Relaxed structures from a DFT study of interstitial N at the coherent twin boundary on (112) in Nb (Im-3m)

They can include metastable forms and reference structures, such as a clean host or a free molecule. Learned potentials proposed many of the starting structures, and made any amorphous part.

A guest at one site (NNb156), relaxed in r2SCAN with the slip held:
157
Lattice="0 -9.3442 0 8.5832 4.6721 0 0 0 35.1298" pbc="T T T"
Nb 0.483 -6.987 0.656
Nb 3.344 -6.988 0.655
Nb 0.484 -2.315 0.655
Nb 3.345 -2.316 0.654
Nb 6.206 -2.315 0.656
Nb 6.206 2.357 0.656
Nb 2.401 -4.649 1.997
Nb 5.263 -4.65 1.998
Nb 8.124 -4.649 1.998
Nb 2.401 0.022 1.998
Nb 5.262 0.023 1.998
Nb 8.123 0.024 1.998
Nb 1.453 -6.987 3.348
Nb 4.314 -6.988 3.349
Nb 1.453 -2.316 3.348
Nb 4.314 -2.317 3.349
Nb 7.175 -2.316 3.35
Nb 7.175 2.357 3.349
Nb 0.508 -4.656 4.699
Nb 3.369 -4.656 4.699
Nb 6.231 -4.656 4.7
Nb 0.51 0.016 4.7
Nb 3.37 0.015 4.7
Nb 6.23 0.015 4.7
Nb 2.404 -6.998 6.039
Nb 2.403 -2.328 6.043
Nb 5.265 -2.33 6.043
Nb 8.126 -2.327 6.041
Nb 5.264 2.346 6.04
Nb 8.124 2.346 6.041
Nb 1.47 -4.674 7.367
Nb 4.331 -4.672 7.368
Nb 7.193 -4.672 7.369
Nb 1.471 -0.002 7.368
Nb 4.33 -0.006 7.366
Nb 7.191 -0.005 7.367
Nb 0.65 -7.027 8.738
Nb 3.51 -7.024 8.736
Nb 0.641 -2.356 8.736
Nb 3.503 -2.356 8.742
Nb 6.37 -2.357 8.745
Nb 6.368 2.317 8.735
Nb 2.121 -4.704 10.095
Nb 4.984 -4.702 10.103
Nb 7.848 -4.707 10.104
Nb 2.121 -0.029 10.097
Nb 4.98 -0.032 10.096
Nb 7.844 -0.039 10.097
Nb 0.101 -7.048 11.49
Nb 2.959 -7.039 11.481
Nb 0.097 -2.377 11.482
Nb 2.959 -2.368 11.492
Nb 5.824 -2.375 11.485
Nb 5.82 2.299 11.472
Nb 1.023 -4.696 12.797
Nb 3.894 -4.693 12.804
Nb 6.768 -4.707 12.807
Nb 1.042 -0.018 12.804
Nb 3.891 -0.01 12.797
Nb 6.745 -0.028 12.798
Nb 1.998 -2.312 14.138
Nb 4.878 -2.328 14.131
Nb 4.83 2.344 14.138
Nb 7.705 2.334 14.131
Nb 1.964 -6.987 14.167
Nb 7.721 -2.327 14.17
Nb 0.07 -9.296 15.512
Nb 0.02 -4.588 15.483
Nb 2.921 -4.602 15.452
Nb 5.786 -4.644 15.498
Nb 2.907 0.099 15.5
Nb 5.742 0.066 15.511
Nb 0.986 -2.18 16.825
Nb 3.875 -2.212 16.841
Nb 6.662 2.46 16.828
Nb 3.776 -6.883 16.873
Nb 6.66 -2.277 16.865
Nb 0.881 -6.806 17.004
Nb 2.029 -4.345 18.095
Nb 7.586 -4.666 18.222
Nb 4.797 -4.623 18.228
Nb 1.881 0.124 18.245
Nb 4.662 0.133 18.242
Nb 7.497 0.151 18.192
N 0.505 -5.488 18.912
Nb 2.704 -6.889 19.572
Nb 5.596 -2.318 19.601
Nb 2.86 -2.237 19.601
Nb 5.65 2.358 19.577
Nb 8.545 2.433 19.588
Nb 8.29 -2.506 19.73
Nb 0.869 -4.654 20.865
Nb 3.743 -4.685 20.94
Nb 6.606 -4.751 20.988
Nb 0.931 -0.054 20.997
Nb 3.776 0.022 20.958
Nb 6.585 0.01 20.977
Nb 1.85 -7.041 22.296
Nb 1.909 -2.359 22.323
Nb 4.744 -2.403 22.317
Nb 4.728 2.296 22.289
Nb 7.625 2.27 22.32
Nb 7.565 -2.397 22.367
Nb 2.863 -4.741 23.636
Nb 5.738 -0.058 23.646
Nb 5.723 -4.773 23.661
Nb 0.017 -4.728 23.658
Nb 0.024 -0.087 23.664
Nb 2.892 -0.061 23.653
Nb 0.988 -7.08 24.967
Nb 3.84 -7.084 24.956
Nb 0.996 -2.406 24.98
Nb 3.851 -2.417 24.968
Nb 6.711 -2.421 24.969
Nb 6.712 2.254 24.98
Nb 1.852 -4.737 26.338
Nb 4.718 -4.744 26.34
Nb 7.584 -4.743 26.348
Nb 4.708 -0.063 26.342
Nb 7.574 -0.06 26.347
Nb 1.854 -0.064 26.351
Nb 0.405 -7.053 27.705
Nb 3.263 -7.054 27.705
Nb 0.395 -2.387 27.709
Nb 3.262 -2.388 27.695
Nb 6.128 -2.383 27.698
Nb 6.117 2.287 27.711
Nb 2.404 -4.701 29.084
Nb 5.267 -4.695 29.083
Nb 8.128 -4.697 29.088
Nb 2.407 -0.028 29.085
Nb 5.266 -0.03 29.083
Nb 8.124 -0.029 29.088
Nb 1.458 -7.02 30.405
Nb 1.459 -2.349 30.403
Nb 4.319 -2.348 30.398
Nb 7.181 -2.347 30.403
Nb 4.32 2.324 30.406
Nb 7.18 2.325 30.408
Nb 0.482 -4.673 31.744
Nb 3.343 -4.674 31.741
Nb 6.203 -4.673 31.742
Nb 0.483 -0.001 31.743
Nb 3.343 -0.003 31.741
Nb 6.203 -0.002 31.743
Nb 2.38 -7.001 33.092
Nb 2.383 -2.33 33.09
Nb 5.242 -2.329 33.092
Nb 8.102 -2.328 33.094
Nb 5.242 2.343 33.093
Nb 8.104 2.343 33.093
Nb 1.426 -4.657 34.443
Nb 4.287 -4.657 34.443
Nb 7.148 -4.657 34.443
Nb 1.426 0.015 34.442
Nb 4.287 0.015 34.443
Nb 7.148 0.015 34.445
